{"formula": "HfSn2GeO8", "sg": "Pm", "case": "at the lattice parameters of HfTi2GeO8", "xc": "GGA-PBEsol", "average nearest-neighbor distance [Å]": 1.901, "Sn-site bond length averaged over the 5 nearest neighbours [Å]": 2.011}
{"formula": "K2TiF6", "sg": "P-3m1", "case": "under +3% shear between [11-20] and [1-100]", "xc": "GGA-PBEsol", "average nearest-neighbor distance [Å]": 2.075, "shortest Ti–X distance (X in the first shell) [Å]": 1.870, "maximum first-shell Ti–neighbour separation r_max [Å]": 1.875}
{"formula": "MgSnAs2", "sg": "R3m", "case": "uniaxial strain ∥ [11-20]: +1.5%, transverse dimensions constant", "xc": "GGA-PBEsol", "average nearest-neighbor distance [Å]": 2.593, "shortest Mg–X distance (X in the first shell) [Å]": 2.550, "maximum first-shell Mg–neighbour separation r_max [Å]": 2.727}
{"formula": "KNaH2S2", "sg": "Pm", "case": "-1.5% biaxial strain parallel to (001), zero out-of-plane strain", "xc": "GGA-PBE", "average nearest-neighbor distance [Å]": 1.859, "shortest H–X distance (X in the first shell) [Å]": 1.355, "maximum first-shell H–neighbour separation r_max [Å]": 1.356}
{"formula": "K2ClI", "sg": "P4/mmm", "case": "at the lattice parameters of Tl2ClI", "xc": "r²SCAN", "average nearest-neighbor distance [Å]": 3.398, "K-site bond length averaged over the 6 nearest neighbours [Å]": 3.401}
{"formula": "In2SeS", "case": "two-dimensional crystal, in-plane εxx = εyy = +2.4%", "xc": "GGA-PBEsol", "average nearest-neighbor distance [Å]": 2.603, "vertical distance between the top and bottom atoms [Å]": 5.146, "shortest In–X distance (X in the first shell) [Å]": 2.560, "maximum first-shell In–neighbour separation r_max [Å]": 2.781}
{"formula": "SrCaTi2O6", "sg": "I-42m", "case": "uniaxial strain ∥ [110]: +1%, transverse dimensions constant", "xc": "r²SCAN", "average nearest-neighbor distance [Å]": 2.067, "shortest Ca–X distance (X in the first shell) [Å]": 2.469, "maximum first-shell Ca–neighbour separation r_max [Å]": 2.735}
{"formula": "Ge7C", "sg": "P3m1", "case": "under +1.5% shear between [0001] and [1-100]", "xc": "GGA-PBEsol", "average nearest-neighbor distance [Å]": 2.281, "shortest C–X distance (X in the first shell) [Å]": 1.991, "maximum first-shell C–neighbour separation r_max [Å]": 2.016}